Simulation summary

Crystal  Symmetry  System  Functional  Remark  Result
a-In–Ga–Zn–O with cation ratio In:Ga:Zn = 2:1:1  -  O atom (bonded to 2 In, 1 Ga and 1 Zn; 2.97 Å from the defect) at an O vacancy with one H 3.4 Å away (charge -1; as H on metal; the missing O was bonded to 3 In and 1 Zn; the metals nearest to the vacant site are Ga at 1.6 Å, In at 1.7 Å, In at 2.4 Å, Zn at 3.0 Å and In at 3.6 Å)  HSE06 on r2SCAN geometries  such values missed their lab check; a learned potential made the glass; metals trap two of the electrons, and in HSE06 such forms are almost never as stable as charge +1; the sign means little, as η is near 1  electric quadrupole coupling constant C_Q of the O-17 nucleus -1.77 MHz
Ti2N  P42/mnm  Bi incorporated on the N sublattice  RPBE on r2SCAN geometries  not checked against measurements  heat of solution of bismuth (references: bulk Bi, N2) 10.06 eV
corundum (Al2O3)  -  C incorporated on the Al sublattice adjacent to Zr incorporated on the Al sublattice, charge +1, spin 1/2, about C3 symmetry, nucleus: Al with 6 O at 1.77 to 2.21 Å, 3.0 Å from the atom with the most spin, mean of 3 alike  DD-PBE0 on HSE06 geometries  this charge is never the stable one; the sign means little, as η is near 1  ²⁷Al C_Q -7.28 MHz
monoclinic ZrO2  P21/c  La incorporated on the Zr sublattice adjacent to La incorporated on the Zr sublattice, charge -1, spin 1/2, about C1 symmetry, nucleus: O with 3 Zr at 2.05 to 2.18 Å, 2.84 Å from the atom with the most spin  HSE  this charge is never the stable one  ¹⁷O Fermi contact term -5.89 MHz; axial component of the ¹⁷O hyperfine tensor, (A∥ − A_iso)/2 -4.93 MHz; ¹⁷O nuclear quadrupole coupling e²Qq/h 1.25 MHz; η_EFG 0.79; site spin magnetisation (Voronoi-cell integration) 0.027 electrons; spin-up minus spin-down s occupation in the atom's PAW sphere 0.001 electrons